Calculated properties

At the DFT-PBEsol level, Ag₃Sn (P6₃/mmc) (biaxially strained by +0.8% in the (101̄0) plane) shows an energy relative to the unstrained cell of 0.785 meV/atom and a mean in-plane stress, positive in tension of 0.897 GPa.